Computed values

[r2SCAN+rVV10] AgAlS2 (101) [I-42d] on top of BN (0001) [P63/mmc]: work of interfacial separation = 0.28 J/m^2, closest atomic contact across the interface = 3.20 angstrom, dipole potential step across the interface = 0.37 eV
[r2SCAN+rVV10] Ag2F (10-10) [P-3m1] on top of TiGe2 (111) [Fddd]: work of interfacial separation = 1.55 J/m^2, closest atomic contact across the interface = 1.86 angstrom, contact potential difference V_CPD = 0.59 eV
[r2SCAN+rVV10] TiAl (101) [P4/mmm] on top of CaZnF4 (112) [I41/a] (remark: this method failed a lab check: work of separation): work of interfacial separation = 1.31 J/m^2
[r2SCAN+rVV10] WC (10-10) [P-6m2] on top of Rb2PtC2 (10-10) [P-3m1] (remark: this method failed a lab check: work of separation): work of interfacial separation = 0.60 J/m^2
[r2SCAN+rVV10] AlP (110) [F-43m] on top of Nb2O5 (100) [C2/c]: work of interfacial separation = 0.93 J/m^2, closest atomic contact across the interface = 1.71 angstrom, dipole potential step across the interface = -0.11 eV
[r2SCAN+rVV10] GaSb (111)A [F-43m] on top of MoSe2 (0001) [P63/mmc]: work of interfacial separation = 0.34 J/m^2, closest atomic contact across the interface = 3.35 angstrom, dipole potential step across the interface = -0.05 eV
[r2SCAN+rVV10] NaF (100) [Fm-3m] on top of MgTe2 (100) [Pa-3]: work of interfacial separation = 0.19 J/m^2, closest atomic contact across the interface = 3.16 angstrom, dipole potential step across the interface = -0.34 eV
[r2SCAN+rVV10] Fm-3m ScS(100) on Pm-3n W(100): work of interfacial separation = 3.14 J/m^2, closest atomic contact across the interface = 2.49 angstrom, contact potential difference V_CPD = -2.24 eV
[r2SCAN+rVV10] Ni (111)/BiOCl (001) interface (remark: this method failed a lab check: a work of adhesion's change between two substrates): work of separation (WoS) = 0.50 J/m^2, work of adhesion (capped at twice the metal surface energy) = 0.50 J/m^2, wetting angle θ = 143 deg
[r2SCAN+rVV10] KHoS2 (10-14) [R-3m] on top of CuAlTe2 (110) [I-42d]: work of interfacial separation = 0.44 J/m^2, closest atomic contact across the interface = 2.31 angstrom, dipole potential step across the interface = -1.91 eV
[r2SCAN+rVV10] CdTe (111)B [F-43m] on top of BaSiO3 (001) [P212121]: work of interfacial separation = 0.57 J/m^2, closest atomic contact across the interface = 2.13 angstrom, dipole potential step across the interface = 1.37 eV
[r2SCAN+rVV10] Pt2Si (100) [I4/mmm] on top of PbSe (100) [Fm-3m] (remark: this method failed a lab check: work of separation): work of interfacial separation = 1.17 J/m^2
[r2SCAN+rVV10] SrHfO3 (101) [Pnma] on top of SrO (100) [Fm-3m]: work of interfacial separation = 1.17 J/m^2, closest atomic contact across the interface = 2.20 angstrom, dipole potential step across the interface = 2.24 eV
[r2SCAN+rVV10] I41/amd YSi2(001) on P63/mmc Zr(0001): work of interfacial separation = 3.65 J/m^2, closest atomic contact across the interface = 2.61 angstrom, contact potential difference V_CPD = 0.15 eV
[r2SCAN+rVV10] ZrNi3 (10-10) [P63/mmc] on top of PtSn (10-10) [P63/mmc]: work of interfacial separation = 3.50 J/m^2, closest atomic contact across the interface = 2.59 angstrom, contact potential difference V_CPD = -0.59 eV
[r2SCAN+rVV10] R3m MoS2(0001) on Cmce P(010): work of interfacial separation = 0.35 J/m^2, closest atomic contact across the interface = 3.39 angstrom, dipole potential step across the interface = 0.12 eV
[r2SCAN+rVV10] P63/mmc La(0001) on I4/mmm WSi2(001): work of interfacial separation = 3.47 J/m^2, closest atomic contact across the interface = 2.91 angstrom, contact potential difference V_CPD = -1.23 eV
[r2SCAN+rVV10] SrIn2O4 (001) [Pnma] on top of AlInAs2 (112) [P-4m2] [zincblende (110)]: work of interfacial separation = 1.11 J/m^2, closest atomic contact across the interface = 1.73 angstrom, dipole potential step across the interface = -1.14 eV
[r2SCAN+rVV10] BP (110) [F-43m] on top of BaSrTi2O6 (100) [I4mm] [perovskite (110)]: work of interfacial separation = 1.70 J/m^2, closest atomic contact across the interface = 1.46 angstrom, dipole potential step across the interface = 1.89 eV
[r2SCAN+rVV10] P3121 Te(10-10) on Pbcm PbO(100): work of interfacial separation = 0.30 J/m^2, closest atomic contact across the interface = 3.62 angstrom, dipole potential step across the interface = 0.24 eV
[r2SCAN+rVV10] Sb (0001)/Ta-ended Ta2N (0001) interface: work of separation (WoS) = 2.76 J/m^2, work of adhesion (capped at twice the metal surface energy) = 0.60 J/m^2, wetting angle θ = 0 deg, interfacial distance = 2.15 angstrom
[r2SCAN+rVV10] Pd (111)/TaSi2 (10−11) interface (remark: this method failed its lab check): work of separation (WoS) = 4.33 J/m^2, work of adhesion (capped at twice the metal surface energy) = 3.78 J/m^2, wetting angle θ = 0 deg
[r2SCAN+rVV10] In (101)/corundum-structured Al2O3 (11−20) interface (remark: this method failed a lab check: a work of adhesion's change between two substrates): work of separation (WoS) = 0.56 J/m^2, work of adhesion (capped at twice the metal surface energy) = 0.56 J/m^2, wetting angle θ = 86 deg [measured: In on Al2O3: work of adhesion 0.245 J/m² (liquid metal, at metal's melting point)]
[r2SCAN+rVV10] AlGaAs2 (112) [P-4m2] [zincblende (110)] on top of AlInP2 (100) [P-4m2] [zincblende (110)], fit 4: work of separation (WoS) = 2.04 J/m^2, minimum atom–atom separation across the interface = 2.36 angstrom, potential energy step across the interfacial dipole layer = -0.04 eV
[r2SCAN+rVV10] GeTe (110) [Fm-3m] on top of La2Zr2O7 (110) [Fd-3m]: work of interfacial separation = 0.52 J/m^2, closest atomic contact across the interface = 1.83 angstrom, dipole potential step across the interface = 1.31 eV
[r2SCAN+rVV10] Cr (110)/NbO (110) interface: work of separation (WoS) = 3.28 J/m^2, work of adhesion (capped at twice the metal surface energy) = 3.28 J/m^2, wetting angle θ = 87 deg, interfacial distance = 1.85 angstrom
[r2SCAN+rVV10] Pt (100) [Fm-3m] on top of In4Te3 (010) [Pnnm] (remark: this method failed a lab check: work of separation): work of interfacial separation = 2.42 J/m^2
[r2SCAN+rVV10] P3121 BeF2(10-10) on P63/mmc K3Sb(0001): work of interfacial separation = 0.82 J/m^2, closest atomic contact across the interface = 2.36 angstrom, dipole potential step across the interface = 2.86 eV
[r2SCAN+rVV10] Ni3Sn4 (20-1) [C2/m] on top of CaIn2P2 (0001) [P63/mmc] (remark: this method failed a lab check: work of separation): work of interfacial separation = 1.89 J/m^2
[r2SCAN+rVV10] BaNbO3 (100) [Pm-3m] on top of CaZn2P2 (0001) [P-3m1] (remark: this method failed a lab check: work of separation): work of interfacial separation = 0.94 J/m^2
[r2SCAN+rVV10] YCuS2 (001) [Pnma] on top of InS (010) [Pnnm]: work of interfacial separation = 0.55 J/m^2, closest atomic contact across the interface = 2.23 angstrom, dipole potential step across the interface = -0.74 eV
[r2SCAN+rVV10] Fm-3m Ba2MgWO6(100) on Cmcm BaZnOS(010): work of interfacial separation = 0.70 J/m^2, closest atomic contact across the interface = 2.53 angstrom, dipole potential step across the interface = -0.09 eV